Q: What does r2SCAN+rVV10 give for initially bare m-HfO$_2$($\bar{1}$11) after adsorption of 0.8 HCl/nm² (1.31 nm² cell)?
A: The ΔE$_{vac}$ vs. the unmodified surface (referenced to the potential deep in the slab) is 0.08 eV.

Q: What does RPBE//r2SCAN+rVV10 give for Si(111), Cl-capped at every top Si atom, with F in place of 7.8 Cl per nm² (1.15 nm² cell) (remark: r2SCAN+rVV10 missed its lab check on level shifts)?
A: The ΔE$_{vac}$ vs. the unmodified surface (referenced to the potential deep in the slab) is 0.77 eV.